triclinic C$_6$H$_{13}$N$_{15}$O$_5$ [P-1]
functional: r²SCAN+rVV10
electron mass (at 2° from [1−10]): 13 m_e
electron mass (at 6° from [111]): 27 m_e
electron mass (at 15° from [11−1]): 47 m_e

InHfRuO6 [P42nm]
functional: r2SCAN
electron mass (in the ab plane): 1.9 m_e
electron mass (along c): 1.3 m_e

tetragonal Rb$_2$AmO$_4$ [I4/mmm]
functional: r2SCAN
electron mass (in the ab plane): 2.8 m_e

monoclinic lutetium pyrogermanate [C2/m]
functional: r2SCAN
electron mass (at 33° from c): 0.38 m_e
electron mass (at 33° from the normal to the bc plane): 0.44 m_e
electron mass (along b): 0.44 m_e